Simulation summary

| Compound | Space group | System | Method | Result |
|---|---|---|---|---|
| Pd3Zn2O8 | C2/m | - | HSE06 | calculated direct gap E_g,dir 2.820 eV |
| Y₈GeSe₃S₃ | R3̄m | neutral vacancy on the Se sublattice, 30-atom cell, from the pure elements | PET-OMat-S (machine-learned potential) | defect formation enthalpy ΔH_f 3.9 eV |